Simulation summary

crystal & space group & theory & result \\
\hline
Hf$_{4}$AsSe$_{3}$ & P$\bar{6}$m2 & r²SCAN & α²F-weighted log-average phonon energy from r2SCAN 10.1 meV; r2SCAN London penetration depth λ$_{L}$ in the clean limit 84 nm; ξ$_{0}$ (clean limit, r2SCAN) 478 nm; spread of SC gap Δ(k) over the FS, r2SCAN 88 %; twice the first moment of the Eliashberg function α²F(ω) in r2SCAN 91 meV² \\
CuGa2Si2As5 & P1 & HSE06 & theoretical minimum direct band gap 1.05 eV; crystallographic density D$_{x}$ 4.89 g/cc; signed distance to the hull of all other phases (positive above) 20 meV atom⁻¹ \\